- K3ZnH5 (I4/mcm, no. 140): r2SCAN formation enthalpy -0.3 eV per atom